According to DFT-r2SCAN, YTlSeTe (11-20) in P-6m2 (10.5 Å thick film) has a conduction band minimum below the vacuum level of 2.9 eV.
According to r2SCAN+rVV10, a freestanding sheet of CrPS₄ in C2/m (1-layer) has a conduction band minimum below the vacuum level of 4.7 eV.
According to HSEsol+SOC, the (100) surface of CsAsF4 in C2 (7.6 Å film) has a conduction band minimum below the vacuum level of 1.5 eV.
At the HISS level, CoAsTe (001) in P2₁3 (5.9 Å thick film) shows a conduction band minimum below the vacuum level of 4.2 eV.
At the rev-vdW-DF2 level, the (100) facet of Na₃Tl₂Br₅ (sodium thallium bromide) in C2/m (18.9 Å thick film) shows a conduction band minimum below the vacuum level of 3.1 eV.
According to rev-vdW-DF2, a freestanding sheet of ordered PtS₁.₅Se₀.₅ in C2/m (1-layer) has a conduction band minimum below the vacuum level of 4.7 eV.
At the DFT (LDA) level, Sr₂SbBr (101) in I4₁/amd (11.6 Å thick film) shows a conduction band minimum below the vacuum level of 1.6 eV.
At the DFT-HSE06 level, the (100) surface of MgPb2SSe2 in Imm2 (10.2 Å film) shows a conduction band minimum below the vacuum level of 3.7 eV.
At the DFT-r2SCAN level, the (100) facet of LaBiO₃ (lanthanum bismuth oxide) in Pnma (9.7 Å thick film) shows a conduction band minimum below the vacuum level of 2.8 eV.
At the DFT-HSE06 level, the (100) facet of YBiV₂O₈ (yttrium bismuth vanadium oxide) in I-4m2 (7.2 Å thick film) shows a conduction band minimum below the vacuum level of 3.5 eV.
At the r2SCAN+D3(BJ) level, a sheet of HfSn2Se6 in P-31m (1 layer) shows a conduction band minimum below the vacuum level of 5.7 eV.
According to sX-LDA, a freestanding sheet of MoSTe in Pmmn (layer count 2) has a conduction band minimum below the vacuum level of 4.2 eV.
At the DFT-HSE06 level, In₂BPAs₂ (100) in Imm2 (7.6 Å thick film) shows a conduction band minimum below the vacuum level of 4.2 eV.
At the HSE12s level, the (100) surface of ZnSb2 in P43212 (8.9 Å film) shows a conduction band minimum below the vacuum level of 3.9 eV.
According to DFT-HSE06, the (100) facet of Rb₂PdP₂ (rubidium palladium phosphide) in Cmcm (13.0 Å thick film) has a conduction band minimum below the vacuum level of 1.8 eV.
According to HSE12, CsCNSe (010) in Pnma (12.7 Å thick film) has a conduction band minimum below the vacuum level of 0.9 eV.